- tetragonal NaRhGeO4 [#91]: DFT-r2SCAN volume 11.3 Å³ per atom
- tetragonal CaAlSi [#109]: DFT-r2SCAN volume 22.0 Å³ per atom